{"compound": "Ga₄AlAs₃N₂", "space_group": "C2", "method": "HSE06", "theoretical band gap [eV]": 1.22}
{"compound": "Zn₄BiTeSBr", "space_group": "I4̄m2", "method": "PBEsol", "density of states within about 0.2 eV of the Fermi level [states/eV per atom]": 0.294}
{"compound": "Pd₄AgAl₅", "space_group": "P4/mmm", "method": "PBEsol", "volume [Å³ per atom]": 14.4}
{"compound": "ordered Sn₀.₈₇₅Ge₀.₁₂₅", "space_group": "I4̄2m", "method": "HSE06", "energy of formation [eV per atom]": 0.15}
{"compound": "BaCaBi₂O₄I₂", "space_group": "Amm2", "method": "HSE06", "highest zone-centre vibration of the computed cell [cm⁻¹]": 548.2, "energy of mixing from CaBiO2I and BaBiO2I in the Cmcm structure [meV/atom]": 12.10}
{"compound": "Be₃Zn₂SeTe₄", "space_group": "R3m", "system": "-2.25% uniaxial strain parallel to [112̄0]", "method": "r2SCAN", "lowest optical phonon at the zone centre (negative if imaginary) [cm⁻¹]": 38.39}
{"compound": "BaCaSn₃O₈", "space_group": "Cm", "method": "PBEsol", "static permittivity": 10.4}
{"compound": "SnSi₂Ge₃", "space_group": "Cm", "system": "-2% (001) biaxial strain", "method": "GFN1-xTB (tight binding)", "volume [Å³ per atom]": 24.0}
{"compound": "Ti₄AuAsO₂", "space_group": "P6̄m2", "method": "PBEsol", "elastic constant C33 [GPa]": 312.3, "elastic constant C44 [GPa]": 108.1, "Poisson's ratio (Hill average)": 0.292, "longitudinal speed of sound in a polycrystal [km/s]": 6.126, "transverse speed of sound in a polycrystal [km/s]": 3.318, "elastic Debye temperature [K]": 469.7}
{"compound": "Cd₂PCl₂", "space_group": "C2/m", "method": "HSE06+BSE", "refractive index at 589 nm with excitons": 2.574}
{"compound": "Cd4HgS5", "space_group": "I-4m2", "method": "HSE06", "theoretical smallest direct gap [eV]": 1.696}
{"compound": "As₄Se₃SBr₄", "space_group": "Cm", "method": "LDA", "hole mass (harmonic mean over directions) [m_e]": 0.983, "energy of mixing from AsSeBr and AsSBr in the P21/m structure [meV/atom]": 0.934}
{"compound": "Zn₃Hg₃Se₂S₄", "space_group": "Cm", "method": "PBEsol", "volume [Å³ per atom]": 23.2}
{"compound": "γ-MgH₂", "space_group": "Pbcn", "system": "initially orthorhombic Pca2_1", "method": "RPA@r2SCAN", "energy relative to the rutile structure [meV/atom]": 0.23}
{"compound": "ScZnPO", "space_group": "P4/nmm", "system": "in the YZnPO lattice", "method": "AM05", "theoretical smallest direct gap [eV]": 0.931}
{"compound": "ordered In₀.₅Al₀.₅P", "space_group": "P3m1", "system": "at 1 GPa", "method": "r2SCAN", "remark": "without LO-TO splitting", "top optical phonon [cm⁻¹]": 423}